* Sr$_2$ZnAl in R3m, rhombohedral, (0001) surface: RPBE H adsorption energy (RPBE) -0.42 eV, *NH$_2$ adsorption energy ΔE from RPBE -0.74 eV, DFT-RPBE adsorption energy of atomic hydrogen minus that of NH$_2$ 0.32 eV
* Ti(NO$_3$)$_4$ in P2$_1$/c, monoclinic: r²SCAN+rVV10 self-trapped hole level depth 2.98 eV, E$_{ST}$ (hole) 1.06 eV
* LiZnCl$_3$ in Cmc2$_1$, orthorhombic: r²SCAN+rVV10 total magnetic moment per atom 0.00 μB per atom
* Cu$_2$BeGeS$_4$ in I$\bar{4}$2m, tetragonal, neutral copper vacancy defect: r²SCAN net moment change per monovacancy (ΔM$_{vac}$) 0.00 μ_B